compound & symmetry & system & method & remark & ionization potential (IP) [eV] \\
\hline
WMoO6 & Pm & sheet, 1 layer & rev-vdW-DF2 & doubtful & 8.3 \\
SnGe2S3Se3 & P31m & sheet, 2 layers & r2SCAN+rVV10 & doubtful & 5.9 \\